First-principles data

Calculations on orthorhombic ZnSiN2 [Pna21] (-3% uniaxial strain along [001]) with PBE+D3 yield an electron effective mass of 0.35 mₑ.

Calculations on NaFe4V3O12 [P-1] with PBE+U yield a largest atomic spin magnetic moment of 4.290 μB.

With PET-OMAD-S (machine-learned potential), we obtain for Ti2AlC MAX phase [P6_3/mmc] an atomic volume of 13.6 Å³ per atom.

Calculations on NbWS2Te2 [P-6m2] (strained +2.25% in shear between [11-20] and [0001]) with LAK yield an average DOS within approximately ±0.2 eV of the Fermi level of 0.784 states/eV per atom.

With r2SCAN, we obtain for HfZrTi2Si2Ge2 [Pm] (-3% (100) biaxial strain, out-of-plane dimension fixed) an average DOS within approximately ±0.4 eV of the Fermi level of 0.323 states/eV per atom, an E(ε) − E(0) of 35.83 meV per atom and a half-trace of the in-plane stress tensor (compression negative) of -12.12 GPa.

Calculations on HgZnS2 [P3m1] with PBE yield a directionally averaged hole effective mass (harmonic mean) of 0.172 mₑ.

With LDA, we obtain for La5Ge3 [P63/mcm] an average DOS within approximately ±0.4 eV of the Fermi level of 1.050 states/eV per atom.

With PBEsol, we obtain for Cs2PbSnI6 [P4/m] (-3% biaxial strain in the (001) plane) an electron effective mass of 0.12 mₑ.

With HSEsol, we obtain for rhombohedral Al4C3 (uniaxial strain ε = +2.4% along [1-100]) a calculated minimum direct energy gap of 2.753 eV.

With PW91, we obtain for PbSi5C5Sn [Cm] (remark: doubtful: it includes the strain energy of another functional's geometry) a formation energy per atom of 0.37 eV/atom.

With revTPSS, we obtain for HfTaSi3Ge [Cm] (remark: doubtful: it includes the strain energy of another functional's geometry) a formation energy per atom of -0.49 eV/atom.

Calculations on AlNbO4 [P-4m2] (at p = 10 GPa) with LDA yield a calculated minimum direct energy gap of 2.246 eV.

With LDA, we obtain for Ga4PN3 [P-43m] a bulk modulus K of 157 GPa.

Calculations on Na2CaSiO4 [I-42m] with PBEsol yield a formation energy per atom of -2.49 eV/atom.

Calculations on GeSi7 [Pm] (+2.4% [001] uniaxial strain, lateral dimensions fixed) with PET-MAD-S 1.6 (machine-learned potential) yield a lowest zone-center optical phonon frequency (negative if imaginary) of 98.66 cm^-1.

With rigid-ion Morse (force field), we obtain for Mn3Co2O5 [R-3m] a lowest zone-center optical phonon frequency (negative if imaginary) of 88.01 cm^-1.

Calculations on Na2CoFeF6 [C2/m] with r2SCAN yield a largest atomic spin magnetic moment of 3.511 μB.

With r2SCAN, we obtain for bcc Co a total magnetic moment per atom of 1.96 Bohr magnetons per atom. In experiments on it, the saturation moment per atom is 1.41 μB (bcc).

Calculations on NaMgNdHg [F-43m] with r2SCAN (remark: not the ground state) yield an average DOS within approximately ±0.2 eV of the Fermi level of 1.841 states/eV per atom, an average vF of 1.726 10⁵ m/s, a spin polarization near the Fermi level of 49.31 % and a largest atomic spin magnetic moment of 3.285 μB.

With SevenNet-0 (machine-learned potential), we obtain for In2AlAsSb2 [Imm2] (-4.5% (001) biaxial strain, out-of-plane dimension fixed) an E(ε) − E(0) of 41.61 meV per atom and a half-trace of the in-plane stress tensor (compression negative) of -5.120 GPa.

Calculations on Cd4SnSiO8 [I-4] (uniaxial strain ε = -1.5% along [001]) with PBEsol yield a lattice parameter a of 7.679 angstrom, a lattice parameter c of 6.853 angstrom, a volumetric mass density of 5.954 g/cm^3, an average nearest-neighbor distance of 1.917 angstrom, a d_min(Si–first shell) of 1.657 angstrom and a longest Si bond length in the first coordination shell of 1.657 angstrom.

With HSE06, we obtain for Cr2SeTe [P-3m1] a largest atomic spin magnetic moment of 3.999 μB.

With AM05, we obtain for CuAuSn6Bi2 [C2] an average DOS within approximately ±0.2 eV of the Fermi level of 0.464 states/eV per atom.

With PBEsol, we obtain for Nb3W3Co6Ag [Cm] a volumetric mass density of 12.37 g/cm^3, an average nearest-neighbor distance of 2.452 angstrom, a lattice parameter a of 8.346 angstrom, a lattice parameter b of 4.823 angstrom, a lattice parameter c of 9.058 angstrom and a conventional-cell β of 108.0 °.